First-principles data

In2IrO6 (Pnnm, No. 58), at 300 K
functional: r2SCAN
κL along a in a single 100 nm grain: 2.3 W/m-K
κL along b in a single 100 nm grain: 5.0 W/m-K
intragranular κ_lat along the c axis (grain size 100 nm): 3.8 W/m-K

Mn3O2Sb2Sr2 (I4/mmm, No. 139)
functional: r2SCAN
remark: without LO-TO splitting
ω_max(Γ): 408 cm-1

Ag6F2SSe (P1, No. 1), electrons in the conduction band
functional: r2SCAN + spin-orbit coupling
remark: The undoped crystal's own electrons and holes change the coefficient by 10 μV/K or more up to 10¹⁸ per cm³ at 900 K, and the second set's often at heavier doping and lower temperature too. Those values hang on the gap, and on giving electrons and holes the same relaxation time. r2SCAN usually makes a gap too narrow. HSE06 gives these bands a gap of 1.28 eV
absolute Seebeck coefficient S(T = 600 K) at doping level N = 1e+18 cm⁻³: -480 μV/K
absolute Seebeck coefficient S(T = 600 K) at doping level N = 1e+19 cm⁻³: -289 μV/K
absolute Seebeck coefficient S(T = 600 K) at doping level N = 1e+20 cm⁻³: -126 μV/K

CuFeSe2 (P-42m, No. 111)
functional: r2SCAN and PBEsol+U
elastic modulus c11: 72.1 GPa
elastic modulus c12: 28.7 GPa
elastic modulus c13: 27.1 GPa
elastic modulus c33: 55.3 GPa
elastic modulus c44: 21.4 GPa
elastic modulus c66: 24.8 GPa